DFT results

Crystal  Space group  Theory  Result
monoclinic BiAuO2  P21/m  DFT (r2SCAN)  minimum Au–O interatomic distance 2.02 Å; minimum Bi–O interatomic distance 2.18 Å
tetragonal AgAuTe2  P4/mmm  DFT (r2SCAN)  mean atomic volume 24.3 Å^3/atom
monoclinic La2Mg3Ru2  C2/m  DFT (r2SCAN)  Ru quadrupolar coupling magnitude 50.9 MHz; Ru NQR frequency ν_NQR (highest line) 15.2 MHz
monoclinic Rb2CeBr4Cl2  C2/m  r²SCAN+rVV10  hole effective mass along b 1.2 m0; hole effective mass at 24° from [10−1] 7.5 m0; hole effective mass at 14° from [101] 35 m0
Sr2InSi  Amm2  DFT (r2SCAN)  bulk elastic modulus 37 GPa
monoclinic BaAu2(SO4)4  C2/m  GW (G0W0@r²SCAN)  theoretical minimum vertical gap between the valence and conduction bands 4.70 eV; quasiparticle weight at the valence band maximum 0.76; quasiparticle residue at the bottom of the conduction band 0.77; theoretical band gap in the presence of spin-orbit coupling 4.74 eV; theoretical Eg^dir (with SOC) 4.76 eV
monoclinic Sc4As2PS  P2/m  DFT (r2SCAN)  optical absorption per unit volume of a small spherical particle in water between 400 and 700 nm 12 μm²/μm³; optical absorption per unit volume of a small spherical particle in water between 700 and 1350 nm 8.6 μm²/μm³
orthorhombic CsCuAmS3  Cmcm  r²SCAN+rVV10  saturation magnetisation μ_0M_s 0.37 T; spin polarization at the Fermi level 100 %
orthorhombic Fr2PtP2  Cmcm  hybrid DFT (HSE06)  theoretical VBM–CBM gap 1.53 eV
monoclinic La4Pd2In5  P2/m  DFT (r2SCAN)  ε2^inter(3 eV) 11; ε2^inter(5 eV) 7.6
KFeHfS3  P21/m  DFT (r2SCAN)  net spin moment 0.00 μB per atom
TiFeCuSn  F-43m  DFT (r2SCAN)  lightness (L*) 73; CIELAB a* -1; CIE 1976 b* coordinate -2; chroma (C*ab) 2